compound & space group & functional & remark & result & measured \\
\hline
monoclinic MnSc$_2$Se$_4$ & #12 & r2SCAN+rVV10 & - & calculated min. direct gap 0.95 eV & - \\
monoclinic HfMoFe$_5$Al$_3$ & #12 & r²SCAN & - & incompressibility 132 GPa & - \\
orthorhombic ZrSn$_2$O$_6$ & #60 & r²SCAN & - & heat of formation -2.5 eV per atom & - \\
monoclinic ThZr$_5$Ni$_2$ & #11 & r²SCAN & - & incompressibility 91 GPa & - \\
orthorhombic Cs$_2$InBi & #73 & HSE & - & calculated min. direct gap 0.61 eV; calculated electronic band gap E$_g$ with SOC included 0.61 eV & - \\
monoclinic iron(III) oxide (Fe$_2$O$_3$) & #12 & r2SCAN+U & - & net magnetic moment μ 0.5 μB/atom & Fe2O3 (γ): saturation moment per atom 0.48 μB (0 K) \\
orthorhombic lithium pertechnetate (LiTcO$_4$) & #63 & HSE & - & calculated min. direct gap 4.47 eV & - \\
tetragonal Co$_3$PdCu$_4$ & #123 & r²SCAN & - & elastic shear modulus 67 GPa; Young modulus 179 GPa & - \\
orthorhombic MnIrB & #38 & r²SCAN & - & incompressibility 227 GPa & - \\
tetragonal PbSnTe$_2$ & #123 & r2SCAN+rVV10 & - & mass density 7.31 g cm⁻³; E$_{hull}$ (compound itself excluded from the hull) 8 meV atom⁻¹; cohesive energy E$_c$ 3.27 eV per atom & - \\
Mg3Cd2O5 & P21/m & r²SCAN & - & mass density 5.71 g cm⁻³; E$_{hull}$ (compound itself excluded from the hull) 59 meV atom⁻¹; cohesive energy E$_c$ 4.37 eV per atom & - \\
rhombohedral TiMo$_6$S$_8$ & #148 & r²SCAN & - & net magnetic moment μ 0.0 μB/atom & - \\
Ba2SmMgN3 & P3m1 & r²SCAN & 4f moments left out; the magnetic order is undecided & maximum local magnetic moment 0.14 μB; saturation magnetization 0.01 T; unsigned degree of spin polarisation at E$_F$ 8 % & - \\
triclinic MoTcBr$_7$ & #2 & r2SCAN+rVV10 & - & maximum local magnetic moment 1.63 μB; saturation magnetization 0.00 T; lowest energy among non-FM spin configurations, referenced to FM -102 meV per magnetic atom & - \\
orthorhombic VMnC & #33 & r²SCAN & - & incompressibility 167 GPa & - \\
trigonal Ti$_5$V$_{14}$O$_{24}$ & #164 & r2SCAN+U & - & energy lowering from the most stable collinear to a non-collinear spin structure 6.4 meV per magnetic atom; stabilisation energy of non-collinear magnetic order at fixed crystal structure 12.4 meV per magnetic atom; energy lowering from the most stable planar or collinear to a non-coplanar spin structure 2.7 meV per magnetic atom; energy gain of the lowest magnetic state found (collinear or noncollinear) over the trial's own order 6.4 meV per magnetic atom; relative spin angle θ for the closest neighbors that are not collinear 126 deg; net moment per magnetic atom from an unconstrained noncollinear calculation 0.00 μB & - \\